Computed values

Formula, Case, Theory, Remark, Result
Mg on Ga's site with added H near the interface of Si3N4 on the polar faces of GaN, "3.2 Å into the GaN from interface 1, the Ga face, (0001), of GaN against Si3N4", HSE06, one site in one model; its depth differs with its charge; not checked against measurements, "binding energy relative to an isolated H atom (positive if bound) with the Fermi level at the valence band maximum of GaN 5.29 eV; BE w.r.t. free H atom (positive = bound, midgap EF in GaN) 3.68 eV; H binding energy relative to the gas-phase atom (positive when bound, electron chemical potential at the GaN CBM) 2.08 eV"
carbon substituting for oxygen together with added hydrogen near the amorphous Al2O3/amorphous InGaZnO4 interface, 0.1 angstroms inside the InGaZnO4 (amorphous) from interface 2, r²SCAN, one site in one model; includes a wider rearrangement of the stack; an unsure charge correction; its depth differs with its charge; the defect moves or rebonds away from this site; not checked against measurements, "energy released on binding a free H atom, with the defect in charge state +3 both before and after 3.97 eV"